Calculated properties

With spin-polarised G0W0 from r2SCAN, we obtain for PdTiO3 in R-3 (start: r²SCAN) a margin from the conduction edge up to the lowest empty d level by G0W0 from r2SCAN of 0.00 eV. With spin-polarised G0W0 from r2SCAN, we obtain for AlVBO4 in Pnma (start: r²SCAN) a margin from the conduction edge up to the lowest empty d level by G0W0 from r2SCAN of 0.44 eV.